Computed values

With HSEsol, we obtain for VNbLa<sub>2</sub>O<sub>8</sub> (space group #119) (remark: doubtful: it includes the strain energy of another functional's geometry) an excess enthalpy over a mechanical mixture of I41/amd LaVO<sub>4</sub> and I41/amd LaNbO<sub>4</sub> of 1.775 meV/atom.